Formula & Symmetry & Case & Theory & Remark & Result \\
\hline
BaHI3O9 & P21/c & F replacing O (FO), reduced coordinates (0.34, 0.7, 0.74), position 4e & r²SCAN with HSE06 band edges & - & (1-/1+) defect level above the top of the valence band 2.69 eV; (1-/1+) defect level below the bottom of the conduction band 2.05 eV \\
InGaZnO4 & P2/m & Ga-W pair (GaZn–WIn), long-range-ordered alloy & r²SCAN & - & (2+/3+) defect level above the top of the valence band 1.52 eV \\
scheelite-type BaWO4 & I41/a & Ta replacing W (TaW) & r²SCAN with HSE06 band edges & further charges may be stable & acceptor ionization energy (1-/0) 1.86 eV; (1-/0) defect level below the bottom of the conduction band 4.45 eV \\
CaSi(BO3)2 & R-3 & Ho replacing Ca (HoCa) & HSE06 & further charges may be stable; 4f levels left out & (1-/1+) defect level above the top of the valence band 6.75 eV; (1-/1+) defect level below the bottom of the conduction band 1.10 eV; (2-/1-) defect level above the top of the valence band 7.30 eV; (2-/1-) defect level below the bottom of the conduction band 0.55 eV; (3-/2-) defect level above the top of the valence band 7.34 eV; (3-/2-) defect level below the bottom of the conduction band 0.51 eV \\
ilmenite-type ZnTiO3 & - & Li replacing Zn (LiZn) & HSE06 & - & (1-/1+) defect level above the top of the valence band 0.86 eV; (1-/1+) defect level below the bottom of the conduction band 4.02 eV \\
Mg2SnSiP4 & I-4 & Ni replacing Sn (NiSn) & r²SCAN with HSE06 band edges & - & (2-/1-) defect level above the top of the valence band 1.75 eV; (2-/1-) defect level below the bottom of the conduction band 0.59 eV \\
delafossite AgAlO2 & R-3m & Mg replacing Al (MgAl) & HSE06 & - & acceptor ionization energy (1-/0) 0.15 eV; (1-/0) defect level below the bottom of the conduction band 2.65 eV \\
SrAl2S4 & Fddd & Al-site vacancy (VAl), 32h site at (0.08, 0.3, 0.25) & r²SCAN with HSE06 band edges & further charges may be stable & (3-/2-) defect level above the top of the valence band 2.97 eV; (3-/2-) defect level below the bottom of the conduction band 1.85 eV \\
rock-salt BaTe & Fm-3m & I on Te's site & r²SCAN+rVV10 with HSE06 band edges & - & (0/1+) defect level above the top of the valence band 2.26 eV; donor ionization energy (0/1+) 0.04 eV \\
alpha-quartz SiO2 & P3221 & B-Zr pair (BSi–ZrSi) & PBE0 & - & acceptor ionization energy (1-/0) 2.46 eV \\
SrSn(PO4)2 & C2/c & Al replacing Sn (AlSn) & HSE06 & further charges may be stable & acceptor ionization energy (1-/0) 0.73 eV; (1-/0) defect level below the bottom of the conduction band 5.09 eV \\
Mg2CdZnO4 & I-42m & Li replacing Cd (LiCd) & r²SCAN with HSE06 band edges & further charges may be stable & acceptor ionization energy (1-/0) 1.18 eV; (1-/0) defect level below the bottom of the conduction band 1.81 eV \\
La2SiO4Se & Pbcm & Se on O's site, site 8e at 0.45 0.23 0.62 & r²SCAN with HSE06 band edges & further charges may be stable & (0/1+) defect level above the top of the valence band 0.67 eV; donor ionization energy (0/1+) 3.08 eV \\
NdEr3S6 & P21/m & Mg replacing Nd (MgNd) & DD-RSH-CAM & 4f levels left out & (1-/1+) defect level above the top of the valence band 0.76 eV; (1-/1+) defect level below the bottom of the conduction band 1.35 eV \\
chalcopyrite Ga2AsP & - & Cr replacing Ga (CrGa) & HSE06 & - & (0/1+) defect level above the top of the valence band 0.20 eV; donor ionization energy (0/1+) 1.85 eV; acceptor ionization energy (1-/0) 0.88 eV; (1-/0) defect level below the bottom of the conduction band 1.18 eV; (2-/1-) defect level above the top of the valence band 1.85 eV; (2-/1-) defect level below the bottom of the conduction band 0.20 eV \\
h-BN & P63/mmc & Be on B's site next to Mg on B's site & r²SCAN & Be_B–Mg_B(0) has rearranged away from the named sites; Be_B–Mg_B(-1) has rearranged away from the named sites & acceptor ionization energy (1-/0) 1.23 eV \\